Calculated properties

DFT-PBE predicts that the cesium iron oxide Cs4FeO4 in I-4, No. 82 has a magnetic moment of 0.00 μB per atom.
DFT (r2SCAN) predicts that the titanium tungsten silicide Ti4WSi3 in P-31m, No. 162 has a calculated band gap of 0.00 eV.
DFT (r2SCAN) predicts that the sodium rhodium fluoride Na3RhF6 in C2/m, No. 12 has a calculated least direct gap of 2.73 eV.
Experiment gives NiSr2TeO6 (monoclinic distorted perovskite, C2/m) a density of 6.15 g/cm³ (X-ray density, X-ray diffraction). DFT (r2SCAN) predicts that NiSr2TeO6 in P-1, No. 2 has a density of 6.15 g/cm³, an energy above competing phases of -35 meV/atom and a cohesive energy of 4.89 eV/atom.
r2SCAN+rVV10 predicts that TeO3 in R-3c (species: O2) has an energy to give off O2 of 1.31 eV per molecule and a mass that the first step gives off as O2 of 6.8 %.
r2SCAN+U gives MnF3 (manganese trifluoride) in P3_121, No. 152 a calculated least direct gap of 0.65 eV.
DFT (r2SCAN) gives the Ni-Pd compound Ni5Pd3 in P4/mmm, No. 123 a largest atomic moment of 0.93 μB, a magnetisation of 0.60 T, a size of the spin polarisation at Fermi level of 77 % and a lead of parallel spins over the best other order of 26 meV per magnetic atom.
LAK gives the potassium magnesium aluminum phosphide KMgAlP2 in Cmme, No. 67 a formation energy of -0.80 eV per atom.
DFT (r2SCAN) gives the cesium copper oxide Cs14Cu11O13 in C2, No. 5 (remark: the magnetic order is undecided) a magnetic moment of 0.03 μB per atom.
hybrid DFT (HSE06) gives ullmannite-type IrBiS a calculated least direct gap of 1.68 eV.
DFT (r2SCAN) gives dolomite-type Mg0.5Cd0.5CO3 a density of 4.14 g/cm³, an energy above competing phases of -6 meV/atom and a cohesive energy of 5.37 eV/atom.
r2SCAN+rVV10 gives WTi2Li2OF14 in I4_1/a, No. 88 a magnetic moment of 0.00 μB per atom.